Simulation summary

Ba2VO3N (Pnma) by r2SCAN → high-frequency dielectric constant ε∞ (r2SCAN) 4.03